Computed values

stibioclaudetite (SbAsO3) [P21/c]
functional: PBE+D3(BJ)
ΔE_mix vs. P21/c As₂O₃ and P21/c Sb₂O₃: -25.93 meV/atom